Computed values

According to DFT-r2SCAN, MgFe2Ir4Al in P4/mmm has a calculated electronic band gap of 0.0 eV.
At the DFT-r2SCAN level, ScCuBaSe<sub>3</sub> in Cmcm, no. 63 shows an average volume per atom of 24 Å3/atom.